At the HSE06 hybrid DFT level, MnScCl₅ (space group C2/c) shows a ΔE_f of -2.0 eV/atom.
According to HSE06 hybrid DFT, ordered Cd₀.₇₅Hg₀.₂₅Se₀.₆₂₅Te₀.₃₇₅ (space group P3m1) (remark: doubtful: it includes the strain energy of another functional's geometry) has a ΔE_f of -0.6 eV/atom.
At the MACE-MPA-0 (machine-learned potential) level, Hf5Al2C3 (space group R-3m) shows a c44 of 104.4 GPa, a polycrystalline Poisson's ratio ν (Hill average) of 0.229, an aggregate compressional wave velocity V_P of 5.453 km s⁻¹, an aggregate shear-wave velocity V_S of 3.232 km s⁻¹ and a Debye temperature from elastic wave velocities of 424.6 K.
At the HSE06 hybrid DFT level, YIn3B4O12 (space group R32) (at 16 GPa) shows a length of lattice vector a of 9.683 Å, a unit-cell edge length c of 7.609 Å, a ρ_calc of 5.391 g/cc, a mean nearest-neighbour distance of 1.504 Å and an In-site bond length averaged over the 6 nearest neighbours of 2.089 Å.
According to r2SCAN meta-GGA, SrMg2Ag4 (space group I4/mmm) (+3% uniaxial strain along [110]) has a strain energy per atom of 4.109 meV per atom and a longitudinal stress in uniaxial tension (+) or compression (−) of 2.034 GPa.
At the GFN1-xTB (tight binding) level, GeSi4C2 (space group R3m) (+0.5% biaxial strain in the (0001) plane) shows a density of states within about 0.4 eV of the Fermi energy of 0.170 states/eV per atom.
According to rVV10, Ni₇Ge (space group P6̄m2) has a net spin moment of 0.3 μB/atom.
According to r2SCAN meta-GGA, Ir₄MnMo₃ (space group Cmmm) (remark: doubtful) has a net spin moment of 0.3 μB/atom.